With PBE, we obtain for an ultrathin sheet of In2SeS a lattice constant a of 3.988 Å, a b of 20.70 Å, a mean nearest-neighbour (NN) spacing of 2.590 Å, a thickness between the outermost atoms of 5.501 Å, a smallest first-neighbour distance of selenium of 2.659 Å and a d_max from Se to its first coordination shell of 2.676 Å.
With PBEsol, we obtain for LuInGa2O6 [P-3m1] (-1% (0001) biaxial strain) a lattice constant a of 3.339 Å, a c of 11.95 Å, a mass density of 7.562 g/cm³, a mean nearest-neighbour (NN) spacing of 1.988 Å, a smallest first-neighbour distance of lutetium of 2.186 Å and a d_max from Lu to its first coordination shell of 2.186 Å.
Calculations on NaAg2SbS4 [I-42m] with LDA yield a lattice constant a of 6.067 Å, a c of 10.31 Å, a mass density of 4.279 g/cm³ and a mean nearest-neighbour (NN) spacing of 2.439 Å.
With r2SCAN, we obtain for Mg2ZnO3 [P-3m1] a lattice constant a of 2.991 Å, a c of 7.306 Å, a mass density of 4.751 g/cm³, a mean nearest-neighbour (NN) spacing of 2.104 Å, a smallest first-neighbour distance of oxygen of 2.095 Å and a d_max from O to its first coordination shell of 2.135 Å.